Simulation summary

Crystal & Symmetry & Case & Functional & Remark & Arsenic-75 hyperfine tensor eigenvalue with the smallest absolute value [MHz] & Principal HFCC A(⁷⁵As), intermediate in magnitude [MHz] & Largest-magnitude principal value of the ⁷⁵As hyperfine tensor [MHz] \\
\hline
zinc-blende GaAs & F-43m & O on As's site next to Si on Ga's site, charge -1, spin 1/2, about Cs symmetry, nucleus: As with 4 Ga at 2.44 to 2.68 Å, 2.68 Å from the atom with the most spin, mean of 2 alike & HSE06 & this charge is never the stable one; the isotropic part lacks core polarization; in a test radical the isotropic part was over 25% off the all-electron value & 285 & 290 & 321 \\